Compound  Symmetry  Theory  Result
V6GeSb  Pm-3  r2SCAN  ρ_calc 7.39 g/cm³; formation energy with respect to competing phases 16 meV/atom; E_coh per atom 4.62 eV/atom; N(EF) 1.01 per eV per atom
TiZrRa2O6  Amm2  PBEsol  mean linear thermal expansion coefficient at 300 K (full QHA, PBEsol) 9.6 ppm/K; degree of compensation of positive thermal expansion by NTE modes at T = 300 K, calculated with PBEsol 4 %